First-principles data

r²SCAN+rVV10 shifted to the HSE06 gap run on Cd2O(OH)2 (P-3m1) finished: refractive index at long wavelengths = 1.92, electronic permittivity = 3.70, refractive index at 589 nm = 2.01, birefringence at long wavelengths = 0.114, birefringence at 589 nm = 0.188, onset of direct absorption at 1 per μm = 2.39 eV
r²SCAN run on ScPd2Au (P4/mmm) finished: elastic constant (C11) = 217 GPa, elastic constant (C12) = 136 GPa, elastic constant (C13) = 124 GPa, elastic constant (C33) = 230 GPa, elastic constant (C44) = 76.9 GPa, elastic constant (C66) = 89.7 GPa
r²SCAN+rVV10 run on Fr2RbH3 (I4/mmm) finished: electrons per atom (filled shells, Rb 4p) = 6.0, band centre from the valence band top (filled shells, Rb 4p) = -11.01 eV, electrons per atom (filled shells, H 1s) = 1.6, band centre from the valence band top (filled shells, H 1s) = -0.75 eV
r²SCAN run on Ag2CoTi2S6 (C2/m) finished: electrons per atom (filled shells, Ag 4d) = 9.8, band centre from the valence band top (filled shells, Ag 4d) = -4.12 eV, electrons per atom (filled shells, Co 3d) = 7.6, band centre from the valence band top (filled shells, Co 3d) = -2.22 eV, electrons per atom (filled shells, Ti 3d) = 2.6, band centre from the valence band top (filled shells, Ti 3d) = -3.08 eV
r²SCAN+U+rVV10 run on Mo6PCl17 (Imm2) finished: energy above hull = 198 meV/atom, density = 3.44 g/cm³
r²SCAN run on Tl3(B12H12)Cl (R-3m) finished: electrons per atom (filled shells, Cl 3p) = 5.5, band centre from the valence band top (filled shells, Cl 3p) = -0.52 eV
HSE run on C8H8CuN2O6 (P21/c) finished: calculated least direct gap = 4.77 eV
r²SCAN+U run on Cu2NiTi3(PO4)6 (P1) finished: nearest neighbours (P–O) = 1.48 Å, nearest neighbours (Ti–O) = 1.86 Å, nearest neighbours (Ni–O) = 1.97 Å, nearest neighbours (Cu–O) = 1.99 Å
r²SCAN run on Na3LiPa2S6 (C2/m) finished: electron density of states mass = 11 m_e, effective density of conduction states at 300 K = 9.3e+20 per cm³, distance to the next conduction band of its spin = 0.00 eV, hole density of states mass = 30 m_e, effective density of valence states at 300 K = 4.1e+21 per cm³, distance to the next valence band of its spin = 2.35 eV
r²SCAN run on Zr8Fe2Ni (C2/m) finished: mean Bader charge (Zr) = 0.76 e, mean Bader charge (Fe) = -2.05 e, mean Bader charge (Ni) = -1.95 e
r²SCAN+rVV10 run on K3LiPu2S6 (C2/m) finished: volume = 25 Å³/atom
r²SCAN run on Sc4W2Ge3C3 (C2/c) finished: electrons per atom (filled shells, Ge 4p) = 2.9, band centre from the Fermi level (filled shells, Ge 4p) = -3.32 eV, electrons per atom (filled shells, C 2p) = 3.3, band centre from the Fermi level (filled shells, C 2p) = -3.85 eV
r²SCAN+rVV10 run on C4H14Cl4N2Sn (P21/c) finished: electron density of states mass = 9.2 m_e, effective density of conduction states at 300 K = 7e+20 per cm³, distance to the next conduction band = 0.00 eV, hole density of states mass = 23 m_e, effective density of valence states at 300 K = 2.7e+21 per cm³, distance to the next valence band = 0.00 eV
r²SCAN shifted to the HSE06 gap + SOC run on NaPb2LaSe4 (P2/m) finished: refractive index at 589 nm (at 49° from a) = 3.50, refractive index at 589 nm (along b) = 3.63, refractive index at 589 nm (at 30° from c) = 3.84
r²SCAN run on La2ZnGa3Al4 (P-4m2) finished: permittivity at 633 nm (ε1) = -2.0, permittivity at 633 nm (ε2) = 28
r²SCAN+rVV10 run on TlBa2BiS5 (Cmc21) finished: calculated least direct gap = 1.15 eV, calculated band gap with spin-orbit coupling = 0.76 eV
r²SCAN run on Nb4GeC3 (P63/mmc) finished: band centre from the Fermi level (filled shells, C 2p) = -4.66 eV
r²SCAN run on PdAu8Sn2 (Immm), 119Sn Mössbauer spectroscopy finished: isomer shift against CaSnO3 or SnO2 (Sn) = 2.37 mm/s, quadrupole splitting (Sn) = 0.32 mm/s, field gradient Vzz (Sn) = -3.71 ×10²¹ V/m², field gradient's asymmetry (Sn) = 0.40
r²SCAN run on ScAuAl2 (Cmcm) finished: states at the Fermi level = 0.46 per eV per atom
r²SCAN run on Nb13Pt3 (Amm2) finished: electrons per atom (filled shells, Nb 4d) = 4.2, band centre from the Fermi level (filled shells, Nb 4d) = -2.07 eV, electrons per atom (filled shells, Pt 5d) = 8.8, band centre from the Fermi level (filled shells, Pt 5d) = -4.10 eV
r²SCAN+rVV10 run on Zr2TiSe6 (C2/m) finished: elastic constant (C44) = 36.5 GPa, elastic constant (C55) = 25.6 GPa, elastic constant (C66) = 22.0 GPa, elastic constant (C15) = 4.1 GPa, elastic constant (C25) = 8.5 GPa, elastic constant (C35) = 27.7 GPa
r²SCAN+rVV10 shifted to the HSE06 gap run on Cu2MnSnTe3S (Cm) finished: calculated onset above band gap = 0.03 eV, onset of direct absorption at 10 per μm = 1.42 eV, direct absorption at 589 nm = 21 per μm, efficiency of an ideal solar cell 0.5 μm thick by direct absorption = 27.7 %
r²SCAN run on Mg3Ta2O8 (Cmce) finished: distance to the next valence band = 0.00 eV
r²SCAN + SOC run on CsAlP2Se6S (C2) finished: valence spin splitting = 16 meV, conduction spin splitting = 11 meV, conduction spin splitting coefficient α = 0.18 eV Å
r²SCAN+rVV10 run on C8H2CdCl2O4 (P21/c) finished: electron mass within layers = 3.5 m_e, electron density of states mass = 7.3 m_e, effective density of conduction states at 300 K = 5e+20 per cm³, distance to the next conduction band = 0.00 eV, hole mass = 7.0 m_e, hole mass within layers = 4.8 m_e
r²SCAN run on KGeH2 (P1) finished: r2SCAN gap without the coupling = 2.26 eV
r²SCAN run on V5CoIr4 (P4/mmm) finished: absorption of a small sphere in water (400 to 700 nm) = 7.6 μm²/μm³, absorption of a small sphere in water (700 to 1350 nm) = 4.0 μm²/μm³
r²SCAN shifted to the HSE06 gap + SOC run on CaAtF (P4/nmm) finished: onset of direct absorption at 1 per μm = 3.37 eV, calculated onset above band gap = 0.12 eV, onset of direct absorption at 10 per μm = 4.02 eV, direct absorption at 589 nm = 0.00 per μm, efficiency of an ideal solar cell 0.5 μm thick by direct absorption = 1.9 %
r²SCAN+rVV10 run on Ba4Zn3 (I4/mmm) finished: width of hyperbolic range = 0.00 eV, mean interband ε2 from 800 to 2500 nm = 30
r²SCAN+U run on Bi2Fe2Al2O9 (Pbam) finished: elastic constant (C44) = 67.7 GPa, elastic constant (C55) = 50.4 GPa, elastic constant (C66) = 84.2 GPa
r²SCAN run on IrCuSn4 (I4/mcm) finished: electrons per atom (filled shells, Ir 5d) = 8.2, band centre from the Fermi level (filled shells, Ir 5d) = -3.55 eV, electrons per atom (filled shells, Cu 3d) = 9.8, band centre from the Fermi level (filled shells, Cu 3d) = -3.32 eV, electrons per atom (filled shells, Sn 5s) = 1.5, band centre from the Fermi level (filled shells, Sn 5s) = -7.76 eV
r²SCAN+U shifted to the HSE06 gap run on Cs2LiNiF6 (C2/m) finished: refractive index at 589 nm (along b) = 1.55, refractive index at 589 nm (at 41° from a) = 1.56, refractive index at 589 nm (at 42° from c) = 1.60